[r2SCAN] alpha-quartz SiO2 in P3221, Ir on Si's site, in its lowest form at each charge (remark: the supercell may bias an open shell's anisotropy; not checked against measurements): linear strain dependence of the formation energy under in-plane biaxial tension on (001), defect charge -1, Fermi level pinned at the valence band edge = 2 meV/%, strain sensitivity of the defect formation energy under [100] uniaxial tensile stress, signed minimum over orientations (q = -1, Fermi level at VBM) = -51 meV/%, maximum strain derivative of the defect formation energy over orientations, uniaxial tension along [100], charge state -1, Fermi level at the VBM = 29 meV/%
[r2SCAN] monoclinic HfO₂ in P2₁/c, substitutional Cr on the Hf site (Cr(Hf)), lowest-energy configuration for each charge state (remark: the supercell may bias an open shell's anisotropy; not checked against measurements): slope of the defect formation energy versus biaxial strain in the (001) plane (tensile positive) for charge state 0 = 172 meV/%, strain derivative of the defect formation energy under uniaxial tension along [100], charge state 0 = 27 meV/%